DFT results

## amorphous InGaZnO4 of low density (5.24 g/cm³), O atom (bonded to 2 In and 2 Zn; 3.20 Å from the defect) at an O vacancy (charge +2; the missing O was bonded to 2 In and 1 Zn; nearest metals In at 2.0 Å, In at 2.1 Å, Zn at 2.3 Å, Ga at 3.1 Å and Zn at 3.2 Å)
DFT-r2SCAN results
remark: not checked against measurements; a learned potential made the glass; includes a lasting rearrangement of the glass; without the cell's charged background, about 0.2 eV higher per unit of positive charge; with the core hole its sign may differ
initial-state contribution to the O 1s binding energy shift from the average over O atoms in the defect-free film: 0.13 eV
ΔEB(O 1s, initial state) with respect to the same site in the defect-free cell: 0.42 eV